First-principles data

monoclinic Zn<sub>4</sub>HfSnO<sub>8</sub> [P2/m], N replacing O (next to 2 Sn and 2 Zn), 1 in 16; r2SCAN+D3(BJ)-ATM; substitutional energy: 4.7 eV
orthorhombic In<sub>8</sub>P<sub>7</sub>As [Pmmm]; DFT-r2SCAN; cell parameter a: 3.893 Å; unit cell dimension b: 7.805 Å; c-axis lattice parameter: 11.05 Å
hexagonal TiNb<sub>2</sub>N<sub>3</sub> [P-6m2]; HSEsol; electronic density of states near the Fermi level (within about 0.4 eV): 0.298 states/eV per atom
TaMo3 [Fm-3m]; DFT-PBEsol; atomic volume: 16 Å3/atom
cubic Cs<sub>2</sub>LiAlH<sub>6</sub> [Fm-3m]; AM05; elastic stiffness constant C<sub>11</sub>: 24.59 GPa; elastic stiffness constant C<sub>12</sub>: 25.34 GPa; elastic stiffness constant C<sub>44</sub>: 28.37 GPa
alpha-germanium selenide [Pnma], Bi replacing Se, 1 in 16; DFT (LDA) (remark: doubtful: it includes the strain energy of another functional's geometry); substitutional energy: 1.5 eV
orthorhombic SrGaBi [Pnma]; MACE-MPA-0 (machine-learned potential); frequency of the lowest Γ-point optical mode (negative values denote imaginary frequencies): 28.08 cm⁻¹
Sc2Ir6B [Fm-3m]; PBEsol+SOC; electronic density of states near the Fermi level (within about 0.4 eV): 0.583 states/eV per atom
triclinic Al<sub>5</sub>InGa<sub>2</sub>Sb<sub>4</sub>As<sub>4</sub> [P1]; HISS+SOC; m<sub>e</sub>*: 0.28 m_e
rhombohedral PbBi<sub>2</sub>S<sub>4</sub> [R-3m], 2D sheet, 2 layers; HISS+SOC; VBM depth below vacuum: 6.8 eV
Ba2La4As3N2 [I4/mmm], (101) surface, 9.5 Å film; vdW-DF3-opt2; workfunction: 2.5 eV
trigonal Ti<sub>3</sub>NiS<sub>6</sub> [P-31c]; DFT-r2SCAN; electronic density of states near the Fermi level (within about 0.4 eV): 0.444 states/eV per atom
monoclinic ZrSnS<sub>3</sub>Se [Cm], 2D sheet, 2 layers; r2SCAN+rVV10 (remark: doubtful: the smearing may have much effect on the result); EA: 6.2 eV
rhombohedral RbWCl<sub>6</sub> [R-3m], (11-20)-oriented surface, 14.2 Å film; DFT-HSE06 (remark: doubtful: it includes the strain energy of another functional's geometry); specific surface energy: 0.0 J m⁻²
rhombohedral ZrS<sub>2</sub> (zirconium disulfide) [R-3m], 2D sheet, 3 layers; HISS; computed band gap E<sub>g</sub>: 2.3 eV [expt.: ZrS2 (P-3m1): band gap 1.68 eV (n-type)]
NpOS [P4/nmm], (100) surface, 9.4 Å film; DFT-PBEsol; magnetic moment per atom: 1.0 μ_B/atom
scheelite-type yttrium orthovanadate [I4<sub>1</sub>/a], Ir replacing vanadium, 25% Ir; DFT-HSE06; computed widest DOS gap near the Fermi level E<sub>F</sub>: 1.863 eV; computed energy separation between the highest filled and lowest empty states: 1.863 eV; total spin magnetic moment of the cell: 2 Bohr magnetons [expt.: undoped YVO4 (I41/amd): band gap 3.7 eV (phosphor host, Eu activated)]
tetragonal La<sub>2</sub>AsSe [P4/mmm], S replacing Se, 1 in 8; HSEsol; electronic density of states near the Fermi level (within about 0.4 eV): 0.299 states/eV per atom
rhombohedral TlAsTe<sub>2</sub> [R3m], (11-20)-oriented surface, 6.2 Å film; DFT-PBEsol; EA: 4.2 eV
rhombohedral Ge<sub>6</sub>SnTe<sub>8</sub> [R-3]; HSEsol; computed band gap E<sub>g</sub>: 0.2 eV
Engel's salt (KMgH<sub>9</sub>C<sub>2</sub>O<sub>10</sub>), neutral O self-interstitial, 46-atom cell, from the pure elements; SevenNet-l3i5 (machine-learned potential); defect formation energy: 2.9 eV
Hf4NiGe [I422]; DFT-r2SCAN; cell parameter a: 6.470 Å; c-axis lattice parameter: 5.328 Å; mass per unit volume: 12.59 g/cm³; ⟨d<sub>NN</sub>⟩: 2.737 Å; shortest interatomic distance: 2.664 Å
trigonal NbW<sub>3</sub>S<sub>5</sub>Te<sub>3</sub> [P3m1], N replacing S (site 3 of 5), 1 in 15; rVV10 (remark: doubtful); electronic density of states near the Fermi level (within about 0.4 eV): 0.423 states/eV per atom
ScAlTiO5 [Cmc21], P substituting for O (site 1 of 5), 1 in 30; DD-RSH-CAM; computed widest DOS gap near the Fermi level E<sub>F</sub>: 3.102 eV; computed energy separation between the highest filled and lowest empty states: 3.102 eV; total spin magnetic moment of the cell: 1 Bohr magnetons; largest local magnetic moment (spin contribution): 0.572 Bohr magnetons
orthorhombic In<sub>3</sub>Al<sub>2</sub>AsSb<sub>4</sub> [Imm2], neutral Sb-site vacancy (site 3 of 4), 30-atom cell, from the pure elements; r2SCAN+D4 (remark: doubtful: it includes the strain energy of another functional's geometry); defect formation energy: 4.0 eV
orthorhombic Mg<sub>2</sub>LaPt [Cmcm], (010)-oriented surface, 15.5 Å film; r2SCAN+SOC (remark: doubtful: it includes the strain energy of another functional's geometry); specific surface energy: 0.9 J m⁻²
orthorhombic BaZnGa [Pnma], neutral Zn-site vacancy, 24-atom cell; r2SCAN+D4; electronic density of states near the Fermi level (within about 0.4 eV): 0.597 states/eV per atom
Ti3VSi8 [C2], Ga substituting for Si (site 5 of 6), 1 in 24; BEEF-vdW (remark: doubtful: it includes the strain energy of another functional's geometry); substitutional energy: 0.1 eV
BeCdHgTe3 [Cm], neutral Hg vacancy, 36-atom cell, from the pure elements; MACE-MPA-0 (machine-learned potential); defect formation energy: 0.7 eV
rhombohedral YScSe<sub>2</sub> [R-3m], Cl replacing Se, 1 in 14; DFT-HSE06 (remark: doubtful); substitutional energy: 1.3 eV
monoclinic In<sub>3</sub>Ga<sub>3</sub>PAs<sub>5</sub> [Pm], Ge replacing In (next to 2 As and 2 P), 1 in 6; DFT-PBEsol (remark: doubtful); substitutional energy: 1.0 eV
monoclinic Sc<sub>3</sub>In<sub>2</sub>Te<sub>6</sub> [C2/m], (110)-oriented surface, 17.8 Å film; DFT-r2SCAN; electronic density of states near the Fermi level (within about 0.2 eV): 0.235 states/eV per atom